Computed values

At the AM05 level, the (100) surface of In2PAs (space group Pca21) (10.9 Å film) (remark: doubtful: it includes the strain energy of another functional's geometry) shows a γ_surf of 0.47 J/m2.
According to HISS, a (11-20)-oriented surface of CuMgNaF6 (space group P312) (d_slab = 10.3 Å) (remark: doubtful: the run may have ended in a false, metastable or unconverged electronic or spin state) has a total magnetic moment per atom of 0.11 μB/atom.
At the r2SCAN+D3(BJ) level, Nb substituting for Hf (Nb_Hf) (next to 3 S and 3 Se) in ordered HfS0.5Se1.5 (space group P3m1) (1 of 8 replaced) shows a total magnetization of the cell of 0.998 μB and a highest spin moment of any atom of 0.663 μB.
At the r2SCAN+rVV10+SOC level, a neutral B-on-Si antisite (B_Si) in T2-Ta5B2Si (32-atom simulation cell) shows a near-Fermi-level density of states (DOS, window half-width ≈ 0.4 eV) of 0.371 states/eV per atom.
At the DFT-PBEsol level, a neutral interstitial H atom (H_i) in MoW4Ta2 (space group R-3m) (28-atom simulation cell) shows a near-Fermi-level density of states (DOS, window half-width ≈ 0.4 eV) of 0.390 states/eV per atom.
At the DFT-PBEsol level, a (110)-oriented surface of ordered Mg0.5Zn0.5Ag (space group Fm-3m) (d_slab = 4.5 Å) (remark: doubtful) shows a vacuum work function of 4.03 eV.
According to PBEsol+DMFT, Ru2NdP2 (space group I4/mmm) (remark: not the ground state) has a highest long-lived on-site d-electron moment in the paramagnetic (PM) phase of 0.053 μB, a highest instantaneous on-site magnetic moment of the d electrons of 1.446 μB and a quasiparticle mass enhancement factor m*/m_b of 1.069.
According to hybrid DFT (HSE06), a (10-10)-oriented surface of SnAgSc (space group P6_3mc) (d_slab = 7.9 Å) has a near-Fermi-level density of states (DOS, window half-width ≈ 0.2 eV) of 0.384 states/eV per atom.
At the PET-MAD-S 1.6 (machine-learned potential) level, YZrSe3 (space group P21/m) (remark: without LO-TO splitting) shows a highest phonon wavenumber at q = 0 (without LO–TO splitting) of 232 cm^-1.
At the DFT (r2SCAN) level, a (100)-oriented surface of Al2Zr3 (space group P4_2/mnm) (d_slab = 3.8 Å) shows a mean nearest-neighbour distance of 2.835 Å, a film thickness (nucleus to nucleus) of 2.455 Å and a shortest nearest-neighbor distance of 2.781 Å.
At the DFT-PBEsol level, InAu8 (space group C2/m) shows a volume per atom of 17.4 A^3/atom.
At the DFT (r2SCAN) level, a (100)-oriented surface of Al2ScSi (space group I-4m2) (d_slab = 5.8 Å) shows a vacuum work function of 3.79 eV.
According to LAK, a (11-20)-oriented surface of Al2NP (space group R3m) (d_slab = 8.7 Å) has an ionization potential (IP) of 5.26 eV.
At the DFT-PBEsol level, Ru substituting for Co (Ru_Co) (site 4 of 4) in CoIr (space group R3m) (6.25% Ru-doped) (remark: not the ground state) shows a near-Fermi-level density of states (DOS, window half-width ≈ 0.4 eV) of 1.225 states/eV per atom, a spin polarisation in the vicinity of the Fermi level of -15.65 %, a total magnetization of the cell of 23.57 μB and a highest spin moment of any atom of 1.730 μB.
At the DFT (r2SCAN) level, Sn substituting for Sb (Sn_Sb) in Ti2Sr2Sb2OF2 (space group I4/mmm) (1 of 8 replaced) shows an a-axis lattice constant of 4.086 Å, a c of 21.26 Å, an average distance from the dopant site to its 4 nearest neighbors of 2.889 Å and a relative change in mean atomic volume of 0.283 %.
According to PET-OMAD-S (machine-learned potential), Bi substituting for Ge (Bi_Ge) (next to 2 Ge, 5 Hf and 4 Mo) in Mo5Hf5Ge6 (space group P321) (1 of 12 replaced) has an energy of substitution of 2.47 eV.
As measured, bulk AlV3 (A15, Pm-3n) has a band gap of 0 eV (a metal, no gap). According to DFT (LDA), a (110)-oriented surface of AlV3 (space group P4/mmm) (d_slab = 6.5 Å) has a calculated band-gap energy of 0.00 eV.
At the DFT (r2SCAN) level, a (100)-oriented surface of InAgGeO4 (space group I-4) (d_slab = 10.8 Å) shows a γ_surf of 0.84 J/m2.
At the MS0 level, a sheet of Ge2Bi2Se5 (space group P-3m1) (2-layer) shows a calculated band-gap energy of 0.63 eV.
According to PET-OMat-S (machine-learned potential), In4NiPt2 (space group R-3m) has a lowest zone-centre optic mode frequency (negative when imaginary) of 57.20 cm^-1.
According to hybrid DFT (HSE06), Cd substituting for In (Cd_In) in InCu2Ni (space group P4/mmm) (1 of 8 replaced) has a near-Fermi-level density of states (DOS, window half-width ≈ 0.4 eV) of 0.344 states/eV per atom.
According to hybrid DFT (HSE06), the (10-10) surface of PtB (space group P-3m1) (15.9 Å film) (remark: doubtful: it includes the strain energy of another functional's geometry) has a γ_surf of 1.71 J/m2.
According to DFT (r2SCAN), a (010)-oriented surface of orthorhombic cobalt diselenide (d_slab = 14.3 Å) has a γ_surf of 0.35 J/m2.
At the PET-OMAD-S (machine-learned potential) level, Zn3Se2Te (space group Cc) shows a G_Hill of 25.78 GPa, a polycrystalline Young's modulus (Hill) of 67.16 GPa, a ν_H of 0.303, an aggregate compressional wave velocity V_P of 4.062 km s⁻¹, a shear sound speed (polycrystalline) of 2.161 km s⁻¹ and a θ_D from the mean sound velocity of 248.7 K.